bare Ru(0001), band of the skeletal bend at C bonded to O and W (mixed with the skeletal bend at W bonded to five C and four Ru; the higher in wavenumber of 2 such; 5 modes per cell) at the reacting site before the step W(CO)5* → W(CO)4* + CO* (earlier: W(CO)6 dissociates at its bond to CO), 1.0 nm² cell | r²SCAN+rVV10 (remark: such values missed their lab check in r2SCAN+rVV10) | ν̃_harm of the band's lowest-wavenumber component 445 cm^-1 | harmonic frequency ω of the band's highest-frequency mode 515 cm^-1
*NH3 + *I → *NH2 + *HI on Mo(111) | rev-vdW-DF2 (remark: not checked against measurements) | ΔE of reaction with adsorbates at infinite separation 1.74 eV
OH-terminated m-HfO2(-111) (terminal OH: 2.3 nm⁻², bridging OH: 2.3 nm⁻²), V atom (in Cl2OV; bonded to O and 2 Cl, and to 2 O of the surface) of the adsorbed product of the step O-H* + VOCl3 → O-VOCl2* + HCl, 0.76 nm⁻² coverage | HSE06 ΔSCF on r²SCAN+rVV10 geometries (remark: not checked against measurements; the product may have lower forms; less sure, as electrons probably drifted into a level that the hole pulls down; less sure for a transition metal in a compound) | V 2p3/2 XPS chemical shift with respect to V bound to O and 3 Cl in gas-phase VOCl3 -1.89 eV
solid Ta(iPr-guan)(C5Me5)(NtBu), crystal of discrete molecules packed in P21/c, 4 f.u. in the primitive cell | rev-vdW-DF2 (remark: this method missed its lab check on differences between like compounds; this functional's sublimation energies depend on the pseudopotentials) | electronic energy change on sublimation (no vibrational terms) 136.7 kJ mol⁻¹ | estimated sublimation enthalpy ΔH_sub at 298 K (static ΔE_sub − 2RT) 131.7 kJ mol⁻¹ | rigid-molecule static sublimation energy (in-crystal molecular geometry) 146.8 kJ mol⁻¹ | single-molecule energy change on optimisation in vacuo from the solid-state geometry -10.1 kJ mol⁻¹
MoC in P-6m2, Sn incorporated on the Mo sublattice (Sn_Mo), rich limits from the elemental reference phases or the onset of spontaneous vacancy formation, neglecting secondary compound phases | r²SCAN (remark: not checked against measurements) | heat of solution of bulk tin at the Mo-rich limit 5.35 eV | heat of solution of bulk tin at the C-rich limit 4.92 eV
amorphous Ga-Zn mixed oxide with a molar Ga-to-Zn ratio of 5:1, O atom (bonded to 2 Ga and 1 Zn; 2.87 Å from the defect) at interstitial H (charge -1; as a hydroxyl; nearest metals Zn at 2.5 Å, Ga at 2.5 Å, Zn at 2.6 Å, Ga at 2.8 Å and Ga at 3.0 Å) | LAK on r²SCAN geometries (remark: such values missed their lab check; a learned potential made the glass; metals trap two of the electrons) | ¹⁷O QCC (C_Q) 5.15 MHz
NH2/NH-terminated β-Si3N4(0001) (6.0 NH2/nm², 6.0 NH/nm²), etch step (*N)2(*NH)SiCl + Cl2(g) → (*N)(*NH)SiCl2 + *NCl (Cl2 breaking the Si-N back bond (to *N)), simulation box with 1.50 nm² in-plane area | RPBE//r²SCAN+rVV10 (remark: not checked against measurements) | energy of adsorption before reaction (negative = favourable) -0.12 eV | reaction energy ΔE_r (product relative to isolated reactants) 3.93 eV | relative energy of the product at the best site found (separated reactants as zero) 3.62 eV
CoH(PF3)4(ads) on (Co,Si)-terminated CoSi(100) (Si precoverage = 14.1 atoms/nm²), slab area 1.56 × 10⁻¹⁴ cm² per cell | rev-vdW-DF2 | Bader net charge Q_ads -0.18 e | ΔΦ (after minus before adsorption) 0.04 eV | harmonic ν_max of the adsorbate 1775 cm^-1
aqueous cleavage of the Si-O bond of Si(CH=CH2)(CH3)2-OSiH3 (a cluster model of a silylated oxide or low-k film) by water (helped by H3PO4), adduct-free direct alternative to the lowest reaction path identified, at 1 M etchant with 3 more explicit waters | ωB97M-V/C-PCM//B3LYP-D4 (remark: this method missed its lab check) | free energy of activation ΔG_act (25 °C, max. rise from reactants or any prior minimum) 116.2 kJ mol⁻¹
amorphous In-Ga-Zn oxide (In:Ga:Zn = 1:4:1), Ga atom (bonded to 4 O; 3.84 Å from the defect) at interstitial H (charge -1; as H on metal; nearest metals Ga at 1.8 Å, In at 1.9 Å, Ga at 2.8 Å, Ga at 3.0 Å and Zn at 3.2 Å) | HSE06 on r²SCAN geometries (remark: such values missed their lab check; a learned potential made the glass; usually not the lowest form at this charge) | C_Q(⁷¹Ga) -12.0 MHz
a shorted capacitor of wurtzite Al0.67Sc0.33N (0001) between Mo(110) electrodes, 8 cation planes thick, ordered alloy with zigzag chains of the rarer cation, bcc Mo strained to fit the film, abrupt single-domain model, with Hf in place of all the outermost cations at its top interface, polarized toward the top interface, planes counted from the interface that the polarization points away from | r²SCAN+rVV10 (remark: not checked against measurements) | out-of-plane polar off-centering of cations relative to anions in cation plane 1 0.53 Å | out-of-plane polar off-centering of cations relative to anions in cation plane 2 0.50 Å | out-of-plane polar off-centering of cations relative to anions in cation plane 3 0.50 Å | out-of-plane polar off-centering of cations relative to anions in cation plane 4 0.51 Å | out-of-plane polar off-centering of cations relative to anions in cation plane 5 0.51 Å | out-of-plane polar off-centering of cations relative to anions in cation plane 6 0.49 Å
hexagonal La2O3 in P-3m1, pair made of Hf incorporated on the La sublattice and a native O interstitial (Hf_La–O_i), charge +1, on the O site with 6 La at 2.73 Å, atom: O with 1 O at 1.47 Å, 1 Hf at 2.24 Å and 3 La at 2.50 to 3.11 Å, part of the defect | r²SCAN ΔSCF (remark: such values missed their lab check) | O 1s core-level shift with respect to the site-averaged pristine bulk value 3.00 eV | initial-state contribution to the O 1s core-level shift relative to the average over O sites in the perfect crystal 2.59 eV | screening contribution to the O 1s binding-energy shift vs. the oxygen site average in the pristine crystal 0.41 eV
the gas-phase dissociation La(NEtMe)2(OH)⁺ → La(NEtMe)(OH) + NEtMe⁺ (rearranged) | ωB97M-V//ωB97X-D3(BJ) (remark: not checked against measurements) | 0 K dissociation energy 2.23 eV
4H-SiC, pair made of F incorporated on the C sublattice and vanadium incorporated on the Si sublattice, 4H polytype, charge +2, spin 1, on the hexagonal site of C and the quasi-cubic site of Si, about C1 symmetry, nucleus: Si with 4 C at 1.86 to 1.89 Å, 3.09 Å from the atom with the most spin | r²SCAN on HSE06 geometries | net spin within the atom's Voronoi cell 0.010 electrons
a single Zr adatom on bare tetragonal W2N(001), of the β-Mo2N type | transition-state theory on rev-vdW-DF2 (remark: the same calculation in r2SCAN+rVV10 missed its lab check on barriers; the surface is metastable, as it has a lower form) | jump rate per path along the easiest diffusion direction at 25 °C 0.00029 s⁻¹ | jump rate per path along the easiest diffusion direction at 100 °C 0.45 s⁻¹ | jump rate per path along the easiest diffusion direction at 250 °C 2000 s⁻¹ | jump rate per path along the easiest diffusion direction at 400 °C 200000 s⁻¹
aqueous-phase reaction between HF and Hf(OH)3(NHHf(OH)3) producing Hf(OH)3(NH2) and HfF(OH)3, non-ionized species at 1 mol·L⁻¹ in pure water, solvent not modeled explicitly | PBE0-D3(BJ)/SMD//B3LYP-D4 (remark: checked against only a few measurements; the continuum hydrates HF too weakly) | Gibbs free energy of reaction at 25 °C -113.5 kJ mol⁻¹
a parallel bilayer of BN sliding from Ab Bc to Ab Ca stacking, at +1% biaxial strain, sites lettered from the bottom, anions in capitals | rev-vdW-DF2 (remark: not checked against measurements; this method probably binds layers somewhat too strongly) | interlayer cohesive energy 19.84 meV/Å^2 | E_barrier for interlayer sliding 4.36 meV per unit cell | activation energy per unit area for layer sliding 0.785 meV/Å^2
Si₂Ge≡Si• defect at a HfO2/SiO2 dielectric on Si0.75Ge0.25(001) pseudomorphic to Si, 0.4 Å into the Si0.75Ge0.25 from interface 1, the upper (001) face of Si0.75Ge0.25 against SiO2, total charge 0, reaction: Si-H + HF → Si-F + H2 | HISS (remark: one path at one site in one model; the molecule starts bonded to another atom; not checked against measurements) | energy barrier from the initial state to the transition state 2.48 eV | reaction energy, ΔE -0.20 eV
the reaction Ni(Me-amd)* → Ni(CH3NC(CH3)NCH2)* + H* on Al-terminated NiAl(100), Me-amd: N,N'-dimethylacetamidinate | RPBE//rev-vdW-DF2 (remark: this method puts whole depositions too far uphill) | ΔE of reaction with adsorbates at infinite separation -0.29 eV
amorphous In-Ga mixed oxide with a molar In-to-Ga ratio of 1:5, In atom (bonded to 4 O at 2.01 to 2.07 Å), sample 7, generated by quenching, no defect introduced | HSE06 on r²SCAN geometries (remark: such values missed their lab check, which had only other elements; a learned potential made the glass; the sign means little, as η is near 1) | ¹¹⁵In quadrupolar coupling constant C_Q -319 MHz
SiO2/Si(001) system with nitrogen incorporation, Si atom (bonded to 1 H at 1.52 Å, 1 O at 1.65 Å and 2 Si at 2.33 to 2.34 Å; bonded to the added H; 1.3 Å into the Si from the interface) at a regular Si-Si bond with added H and OH (charge 0; 1.0 Å into the Si from the interface) in a stack | r²SCAN ΔSCF on HSE06 geometries (remark: atoms' shifts narrowly missed their lab check; one small model of the interface; the frozen core made Si's shifts 12% too large in test molecules) | Si 2p core-level shift relative to the same atom in the defect-free structure 0.13 eV
Re in P63/mmc, freestanding 1.12-nm-thick (0001)-oriented thin film, 5 atomic layers thick, [11-20] transport direction, T = 300 K | RPBE on rescaled r²SCAN geometries (remark: not checked against measurements) | ballistic conductance per unit width 18.4 G₀/nm | ballistic conductance per unit area 1.27 ×10¹⁵ S/m² | per-area ballistic conductance ratio (G/A)/(G/A)_bulk 1.15 | conductivity normalised by its bulk value at the same constant τ 1.29
β-Ga2O3, pair made of Cl incorporated on the O sublattice and Li incorporated on the Ga sublattice (Cl_O–Li_Ga), charge -1, on the Ga site with 4 O at 1.84 to 1.87 Å and the O site with 3 Ga at 1.84 to 1.94 Å, atom: Li with 3 O at 1.81 to 1.85 Å and 1 Cl at 2.28 Å, part of the defect | r²SCAN ΔSCF (remark: such values missed their lab check, which had only other elements) | Li 1s BE shift referenced to the lithium-on-gallium defect with charge -2 -0.15 eV | Li 1s initial-state CLS vs. Li_Ga (q = -2) 0.12 eV | core-hole screening contribution to the Li 1s binding-energy shift with respect to substitutional Li_Ga with charge -2 -0.27 eV
gas-phase protolysis Ru(C2H5)Cp(CO)2 + H2O2 → Ru(OOH)Cp(CO)2 + C2H6 | ωB97X-D3(BJ) | TS entropy at 298 K and 1 bar relative to separated reactants (singlet pathway, step 2 of 2) -153.2 J/(mol K) | zero-point vibrational energy (ZPVE) of the transition state relative to the separated reactants for singlet step 2 of 2 2.1 kJ mol⁻¹
dissociation of adsorbed CHOH into adsorbed HCO and H on Rh(100) | rev-vdW-DF2 (remark: this method missed its lab check; further bonds break past the saddle) | activation energy from the adsorbed reactant 0.53 eV
GaN in P63mc, Ni substituting for Ga at an a-type threading edge dislocation (TED), Burgers vector 1/3⟨11-20⟩, line along [0001], glide plane (1-100), core structure: 8 ring, one defect per 10.4 Å of line | HSE06 on r²SCAN geometries (remark: the same calculation in r2SCAN missed its lab check in Si; the clean core has a lower form, which was corrected for) | E_b to the dislocation (E_b > 0 attractive), E_F at midgap, q_core = -1, q_bulk = 0 1.00 eV | binding energy to the dislocation in charge state 0 (positive = attractive) 0.90 eV | binding energy to the dislocation in charge state -1 (positive = attractive) 1.06 eV
W in Im-3m, ordered alloy with Ru substituting for 1 of 16 W atoms, charge-neutral W15Ru cell with Pm-3m symmetry | r²SCAN (remark: good to about 1 Å³) | volume change per Ru atom relative to the pure host -2.1 Å3
a-In–Ga–Zn–O with cation ratio In:Ga:Zn = 5:1:3, Zn atom (bonded to 4 O and 1 H; to 5 O without the defect; 1.72 Å from the defect) at an O vacancy holding two H (charge 0; as two H on metals; the missing O was bonded to 2 In, 1 Ga and 1 Zn; nearest metals Zn at 2.1 Å, Ga at 2.1 Å, In at 2.2 Å, In at 2.3 Å and In at 3.4 Å) | r²SCAN (remark: not checked against measurements; a learned potential made the glass; with the core hole its sign may differ) | Zn 1s XPS binding energy shift (initial-state approximation) referenced to the mean of all Zn sites in the defect-free film 0.41 eV | initial-state Zn 1s core-level binding energy shift relative to the same atom in the defect-free structure 0.40 eV
a-In–Ga–Zn–O with cation ratio In:Ga:Zn = 1:1:2, O atom (bonded to 1 In, 1 Ga and 1 Zn at 1.82 to 2.02 Å), sample 7, generated by quenching, no defect introduced | HSE06 on r²SCAN geometries (remark: such values missed their lab check; a learned potential made the glass) | ¹⁷O QCC (C_Q) 5.72 MHz
RuCl4* → RuCl3* + Cl* on Ru/Si-terminated CsCl-type RuSi(110) with 4.1 I/nm² preadsorbed, slab area 0.97 × 10⁻¹⁴ cm² per cell | harmonic transition-state theory on r²SCAN+rVV10//rev-vdW-DF2 (remark: the same calculation in rev-vdW-DF2 missed its lab check on clean surfaces' barriers; the saddle has no imaginary mode on a rigid slab; the layer rearranges into a higher form than its reference, and a lower one may exist; may be too fast, as any rise to the separated fragments isn't counted; may be bound too weakly, as this method favours another spin) | decadic logarithm of the reactive sticking coefficient at 300 °C in the absence of blocking by the layer 0.0
Cu3Al in Pmmn, free-standing 0.39 nm thick (010) film, with the a axis shorter than b, 3 atomic layers, both faces Al/Cu-terminated, 300 K, current along [100] | PBEsol on rescaled r²SCAN geometries (remark: not checked against measurements) | ballistic conductance per unit width 6.35 G₀/nm | ballistic conductance per unit area 1.28 ×10¹⁵ S/m² | per-area ballistic conductance ratio (G/A)/(G/A)_bulk 1.21 | conductivity normalised by its bulk value at the same constant τ 1.05
cubic In2O3, pair made of Ga incorporated on the In sublattice and a missing In atom (Ga_In–v_In), In sites: CN = 6 to O, d_avg = 2.18 Å, and CN = 6 to O, d_avg = 2.19 Å, M = 1 μB (q = -2), 0 μB (q = -3), metastable at q = -2 | HISS (remark: one charge is never the lowest (negative U); the host also self-traps holes; such values missed their lab check) | emission linewidth at 0 K for hole capture by the -3 charge state 0.49 eV